crystal & symmetry & method & result \\
\hline
Ba$_{2}$Sn$_{2}$Bi & Cmmm & r²SCAN+rVV10 & bulk modulus B$_{0}$ 35 GPa \\
Mg$_{2}$GaSbO$_{6}$ & R3 & r²SCAN+rVV10 & theoretical energy band gap 4.03 eV \\